According to r2SCAN+rVV10, cubic Cs2TeCl6(100) grown on tetragonal WO3(001) has a work of separation W_sep of 0.16 J m⁻², a shortest nearest-neighbour distance across the interface of 3.10 Å and an interface dipole barrier of -1.29 eV. At the r2SCAN meta-GGA level, Pt on β-Ga2O3(100) shows an interfacial energy γ of 2.19 J m⁻². At the r2SCAN+rVV10 level, R-3m PtCoO2(0001) on Pca21 HfO2(210) (remark: this method failed a lab check: work of separation) shows a work of separation W_sep of 2.73 J m⁻². According to r2SCAN+rVV10 with HSE06 band edges, Pt(001) on In2O3(110) (bixbyite structure) has an electron Schottky barrier of 0.24 eV.